An O atom (neighbours Ga at 1.84 Å (which has 5 O), Ga at 1.85 Å (4 O), Zn at 1.91 Å (4 O)) in amorphous form of InGaZnO4 (pristine structure from quench run 7) was studied in HSE06 ΔSCF on r²SCAN geometries (remark: not checked against measurements; a learned potential made the glass), where its O 1s core-level binding energy shift relative to the O average in the defect-free film equals 0.67 eV.